[r²SCAN] amorphous Ga2O3, Ga atom (bonded to 4 O; 3.16 Å from the defect) at interstitial H (charge -1; as H on metal; nearest metals Ga at 1.5 Å, Ga at 2.4 Å, Ga at 3.1 Å, Ga at 3.2 Å and Ga at 3.3 Å) (remark: not checked against measurements; a learned potential made the glass; usually not the lowest form at this charge; without the cell's charged background, about 0.2 eV higher per unit of positive charge; with the core hole its sign may differ): initial-state Ga 1s core-level binding energy shift relative to the Ga average in the defect-free film = 0.12 eV, defect-induced initial-state shift in the Ga 1s binding energy of the same atom = -0.19 eV
[r²SCAN] a-InGaZnO (In:Ga:Zn = 2:1:2), Ga atom (bonded to 5 O; 3.83 Å from the defect) at an O vacancy holding one H (charge -1; as H on metal; the missing O was bonded to 2 In and 2 Zn; nearest metals In at 2.0 Å, Zn at 2.0 Å, In at 2.1 Å, Zn at 2.3 Å and Ga at 3.4 Å) (remark: not checked against measurements; a learned potential made the glass; it may ionize in a larger cell; metals trap two of the electrons, and in HSE06 such forms are almost never as stable as charge +1; without the cell's charged background, about 0.2 eV higher per unit of positive charge; with the core hole its sign may differ): initial-state Ga 1s core-level binding energy shift relative to the Ga average in the defect-free film = -0.02 eV, defect-induced initial-state shift in the Ga 1s binding energy of the same atom = -0.01 eV